Simulation summary

When an O atom (bonded to 3 In; 3.12 Å from the defect) at an O vacancy holding two H (charge +2; as one H on metal and a hydroxyl; the missing O was bonded to 2 In, 1 Ga and 1 Zn; nearest metals Zn at 2.0 Å, Ga at 2.1 Å, In at 2.6 Å, In at 2.7 Å and Ga at 3.3 Å) in low-density amorphous InGaZnO₄ (4.75 g/cm³) is calculated with r2SCAN (remark: not checked against measurements; a learned potential made the glass; without the cell's charged background, about 0.2 eV higher per unit of positive charge; with the core hole its sign may differ), the initial-state O 1s binding-energy shift (relative to its element's mean in the defect-free film) is 0.15 eV and the initial-state O 1s binding-energy shift (relative to the same atom without the defect) is 0.23 eV.

When a Ga atom (bonded to 5 O; 3.41 Å from the defect) at interstitial H (charge +1; as a hydroxyl; nearest metals Ga at 2.4 Å, Ga at 2.7 Å, In at 2.7 Å, Zn at 2.8 Å and Ga at 2.9 Å) in a-InGaZnO (In:Ga:Zn = 2:3:1) is calculated with HSE06 on r²SCAN geometries (remark: such values missed their lab check; a learned potential made the glass), the quadrupole coupling C_Q of ⁷¹Ga is 18.3 MHz.